Simulation summary

ωB97M-V//ωB97X-D3(BJ) run on the gas-phase dissociative ionization e⁻ + BH3(NCMe) → BH2(NCMe) + H⁺ + 2 e⁻, NCMe: acetonitrile (remark: not checked against measurements) finished: thermochemical threshold at 0 K = 16.65 eV
r2SCAN-D4//ωB97X-D3(BJ) run on gas-phase dissociative electron attachment e⁻ + GeCl2(OEt) → GeCl2⁻ + OEt (remark: not checked against measurements; a structure keeps a stray imaginary mode) finished: thermochemical threshold at 0 K = 0.17 eV
ωB97M-V//ωB97X-D3(BJ) run on gas-phase dissociative electron attachment e⁻ + PH2Me → PH2 + CH3⁻ (remark: not checked against measurements) finished: thermochemical threshold at 0 K = 3.01 eV
PBE0-D3(BJ)//ωB97X-D3(BJ) run on gas-phase dissociative electron attachment e⁻ + BMe2(NH3) → BMe(NH3) + CH3⁻ (remark: not checked against measurements) finished: thermochemical threshold at 0 K = 3.93 eV
B2GP-PLYP-D3(BJ)//ωB97X-D3(BJ) run on electron-attachment-induced NH2 loss from gas-phase SnF(NH2) giving SnF⁻ (remark: not checked against measurements) finished: thermochemical threshold at 0 K = 2.29 eV
ωB97M-V//ωB97X-D3(BJ) run on the gas-phase dissociative ionization e⁻ + TeBr → Te⁺ + Br + 2 e⁻ (remark: not checked against measurements) finished: thermochemical threshold at 0 K = 11.14 eV
r2SCAN-D4//ωB97X-D3(BJ) run on gas-phase dissociative ionization e⁻ + CF2=CFCH=CH2 → CH2CHCCF2 + F⁺ + 2 e⁻, parent molecule: 1,1,2-trifluoro-1,3-butadiene finished: thermochemical threshold at 0 K = 22.18 eV
PBE0-D3(BJ)//ωB97X-D3(BJ) run on gas-phase dissociative electron attachment e⁻ + AlMe2(NEt2) → AlMe2⁻ + NEt2 (remark: not checked against measurements) finished: thermochemical threshold at 0 K = 3.03 eV
r2SCAN-D4//ωB97X-D3(BJ) run on gas-phase reaction e + TaBr4 → TaBr3 + Br⁺ + 2e (remark: not checked against measurements; a ground state's spin is unsure) finished: thermochemical threshold at 0 K = 15.73 eV
PBE0-D3(BJ)//ωB97X-D3(BJ) run on gas-phase dissociative ionization e⁻ + GaCpMe2 → GaMe2 + Cp⁺ + 2 e⁻ (remark: not checked against measurements) finished: thermochemical threshold at 0 K = 11.14 eV
B2GP-PLYP-D3(BJ)//ωB97X-D3(BJ) run on gas-phase ion-pair formation e⁻ + GaCpCl2 → GaCpCl⁺ + Cl⁻ + e⁻ (remark: not checked against measurements) finished: thermochemical threshold at 0 K = 7.13 eV
PBE0-D3(BJ)//ωB97X-D3(BJ) run on gas-phase dissociative ionization e⁻ + WF5(OiPr) → WF4(OiPr)⁺ + F + 2 e⁻ (remark: not checked against measurements) finished: thermochemical threshold at 0 K = 12.42 eV